Task: estimate the HISS result for an O vacancy with added H near the interface of SiO2 on the polar faces of GaN (1.4 Å into the amorphous SiO2 from interface 2, the N face, (000-1), of GaN against SiO2) (remark: one site in one model; a metastable level in HSE06; the passivant doesn't stay bonded at the defect; a nearby site is lower; a lower state of another sort isn't counted; the same calculation in HSE06 missed its lab check).
Answer: thermodynamic charge-state transition energy (+2/+1) from the valence band top of GaN 1.21 eV

Task: estimate the DFT-r2SCAN result for an N dangling bond (backed by three Ga) with added F near the interface of Si3N4 on the polar faces of GaN (1.1 Å into the GaN from interface 2, the N face, (000-1), of GaN against Si3N4) (remark: one site in one model; a lower structure may be missing; the passivant doesn't stay bonded at the defect; the defect moves or rebonds away from this site; the same calculation in HSE06 missed its lab check).
Answer: thermodynamic charge-state transition energy (0/-1) from the valence band top of GaN 1.05 eV and thermodynamic charge-state transition energy (-1/-2) from the valence band top of GaN 1.46 eV